Computed values

La2CuO4 (Cmce) by G0W0 from HSE06 => spin-conserving Eg^dir (G0W0/HSE06) 4.24 eV, splitting between majority- and minority-spin conduction band edges in HSE06-based G0W0 0.00 eV, G₀W₀(HSE06) fundamental gap 4.08 eV, splitting between majority- and minority-spin valence band edges in HSE06-based G0W0 0.00 eV